Calculated properties

CoPt2Ni2 in I4mm, neutral Pt-on-Co antisite, 25-atom cell, from the pure elements
functional: PBEsol
formation energy: -0.09 eV

Ag3PS4 in Pmn21, I substituting for S (site 2 of 3), 1 in 16
functional: r2SCAN
lattice parameter a: 7.675 Å
length of lattice vector b: 6.833 Å
unit-cell edge length c: 6.724 Å
mean dopant–nearest-neighbour distance: 2.829 Å
change in average atomic volume: 2.628 %

orthorhombic NiGe
functional: r2SCAN+rVV10
remark: doubtful: it includes the strain energy of another functional's geometry
ΔE_f: -0.31 eV per atom

Ti8RuIr15Al8 in I-4m2, No. 119
functional: r2SCAN
density of states N(E) averaged over approximately E_F ± 0.4 eV: 0.244 states/eV per atom